Simulation summary

rev-vdW-DF2 run on NEt3 adsorbed on bare Co(0001), molecularly adsorbed at 1.19 per nm² finished: shortest bond from adsorbate N to surface Co = 2.36 Å